First-principles data

Formula  Space group  Theory  Result
iridium copper silicide (IrCu$_{72}$Si$_{23}$)  P$\bar{6}$m2, No. 187  r²SCAN  E$_{form}$ -0.04 eV/atom
CdGe2I6  P-31m  r2SCAN+rVV10  net magnetic moment μ 0.00 μB per atom
Fe2CoAl4  I4/mmm  r²SCAN  E$_{form}$ -0.21 eV/atom
Zr2CrFe3  Amm2  r²SCAN  modulus of elasticity in shear 73 GPa; Young's modulus 181 GPa